TiAl on c-BN(110)
functional: r2SCAN with HSE06 band edges
remark: this method failed its lab check
φBn: 3.24 eV
φBp: 2.54 eV

P6/mmm MgB2(10-11) on Fd-3m Si(110)
functional: r2SCAN+rVV10 with HSE06 band edges
remark: this method failed a lab check: a barrier's change between two metals on one substrate
φBn: 0.43 eV
φBp: 0.69 eV

Si(001) covered by Ti5Si3, with Mg segregated at the interface
functional: r2SCAN with HSE06 band edges
remark: this method failed its lab check
φBn: 0.26 eV
φBp: 0.86 eV

Pnma NiSi(111) on C2/c Al2Ge2O7(100)
functional: r2SCAN+rVV10
shortest distance across the interface: 1.63 Å
interface dipole Δ: -1.65 eV

rhombohedral PdCoO2(01-12)/orthorhombic SiSe2(010)
functional: r2SCAN+rVV10
shortest distance across the interface: 2.50 Å
interface dipole Δ: 0.84 eV

monolayer SnSe/V(100)
functional: r2SCAN+rVV10 with HSE06 band edges
remark: the sheet didn't stay whole; this method failed a lab check: a barrier's change between two contacts, against spectra
φBn: 0.478 eV
φBp: 1.067 eV

AlAs0.8125Sb0.1875/In0.25Al0.75As on AlP0.5Sb0.5(001)
functional: HSE06 + SOC
Ec(In0.25Al0.75As) - Ec(AlAs0.8125Sb0.1875): 0.145 eV
Ev(AlAs0.8125Sb0.1875) - Ev(In0.25Al0.75As): 0.138 eV
calculated energy gap of AlAs0.8125Sb0.1875: 1.582 eV
calculated energy gap of In0.25Al0.75As: 1.865 eV

trigonal Sb2Te(0001)/orthorhombic SiS2(100) interface
functional: r2SCAN+rVV10 with HSE06 band edges
remark: this method failed a lab check: a barrier's change between two metals on one substrate
φBn: 0.95 eV
φBp: 2.92 eV